* K2CrBr4 (potassium chromium bromide) (P4/mmm): r2SCAN+U+rVV10 magnitude of the Cr quadrupole coupling constant 5.91 MHz, max. NQR freq. (Cr) 2.95 MHz, Vzz(Br) 16.8 ×10²¹ V/m², ηQ(Br) 0.32, magnitude of the Br quadrupole coupling constant 125 MHz, max. NQR freq. (Br) 63.7 MHz
* Sc2Rh3Ga2 intermetallic (C2/m): r2SCAN magnitude of the Ga quadrupole coupling constant 34.9 MHz, max. NQR freq. (Ga) 17.4 MHz
* NbMn2 intermetallic (Fd-3m): r2SCAN magnitude of the Mn quadrupole coupling constant 1.61 MHz, max. NQR freq. (Mn) 0.445 MHz
* MgHfZr intermetallic (I4mm): r2SCAN magnitude of the Hf quadrupole coupling constant 91.6 MHz, max. NQR freq. (Hf) 19.6 MHz, Vzz(Zr) -2.47 ×10²¹ V/m², ηQ(Zr) 0.00, magnitude of the Zr quadrupole coupling constant 10.5 MHz, max. NQR freq. (Zr) 3.16 MHz
* CuAu4Ge (copper gold germanide) (C2/m): r2SCAN magnitude of the Ge quadrupole coupling constant 33.4 MHz, max. NQR freq. (Ge) 5.50 MHz
* ZrPt3Al2 intermetallic (P6_3/mmc): r2SCAN magnitude of the Al quadrupole coupling constant 5.55 MHz, max. NQR freq. (Al) 1.67 MHz
* YFeAl (Imma): r2SCAN magnitude of the Al quadrupole coupling constant 4.99 MHz, max. NQR freq. (Al) 1.50 MHz
* Mg2InGe (magnesium indium germanide) (P2_1/m): r2SCAN magnitude of the Ge quadrupole coupling constant 14.5 MHz, max. NQR freq. (Ge) 2.24 MHz